Simulation summary

r2SCAN gives Nb2SnB2 (Pmmn) a net moment of 0.00 μB/atom. r2SCAN predicts that In2Zr6C (No. 225) has a net moment of 0.27 μB/atom. r2SCAN gives Ga2MoWB2 (No. 59) a net moment of 0.00 μB/atom. r2SCAN predicts that Ag2ZnBr4 (Fd-3m) has a net moment of 0.00 μB/atom. r²SCAN+rVV10 predicts that Sc2BiSbO8 (No. 8) has a net moment of 0.00 μB/atom. r²SCAN+rVV10 predicts that Rb3HTe (Pm-3m) has a net moment of 0.00 μB/atom. r²SCAN+U+rVV10 gives Li2V4O11 (P-1) a net moment of 0.00 μB/atom. r2SCAN predicts that Ni17Co16Lu15 (No. 166) (remark: the magnetic order is undecided) has a net moment of 0.44 μB/atom. PBEsol predicts that TiScC (No. 216) has a net moment of 0.00 μB/atom. r²SCAN+rVV10 gives Ga4Zn3CdSb4Te4 (No. 6) a net moment of 0.00 μB/atom. r²SCAN+rVV10 predicts that Li3TaSe4 (I-43m) has a net moment of 0.00 μB/atom. r²SCAN+U predicts that Ba2Co2O5 (Imma) has a net moment of 0.00 μB/atom. r2SCAN gives antifluorite Rh2As a net moment of 0.00 μB/atom. r2SCAN predicts that Al12CaBa8GeO24 (No. 221) has a net moment of 0.00 μB/atom. HSEsol gives MgTa2N4 (Fd-3m) a net moment of 0.00 μB/atom. r²SCAN+rVV10 predicts that AuCs2H2 (No. 128) (remark: the magnetic order is undecided) has a net moment of 0.08 μB/atom. r2SCAN predicts that Cr5Ga2S8 (No. 12) has a net moment of 0.00 μB/atom. r2SCAN gives Mg3Hf4N8 (R-3m) (remark: the magnetic order is undecided) a net moment of 0.00 μB/atom. r2SCAN gives Pd14GdNaS16 (No. 5) (remark: the magnetic order is undecided) a net moment of 0.22 μB/atom. r2SCAN gives Ga2ZnSiN4 (No. 31) a net moment of 0.00 μB/atom. r2SCAN predicts that Mo11K24O45 (No. 1) has a net moment of 0.00 μB/atom. r2SCAN predicts that Mo9Hf3N16 (No. 10) (remark: the magnetic order is undecided) has a net moment of 0.04 μB/atom. r2SCAN gives V2Ti2ThLa3O12 (No. 1) a net moment of 0.00 μB/atom. HSE06 gives WCuNdKO6 (No. 11) (remark: 4f moments left out) a net moment of 0.00 μB/atom.